DFT results

wurtzite cadmium(II) selenide (space group P6<sub>3</sub>mc)
functional: PBE
remark: doubtful: it includes the strain energy of another functional's geometry
formation enthalpy: -0.62 eV/atom
experimental value: formation enthalpy -146.2 kJ/mol (α, 298.15 K, vapour pressure)

monoclinic S<sub>6</sub>SnTiV (space group Cm), two-dimensional structure, 1-layer slab
functional: MACE-MPA-0 (machine-learned potential)
remark: doubtful: it includes the strain energy of another functional's geometry
formation enthalpy: -0.77 eV/atom